{"compound": "Hf4PdCu", "space_group": "P4/mmm", "method": "HSE", "calculated band gap [eV]": 0.00}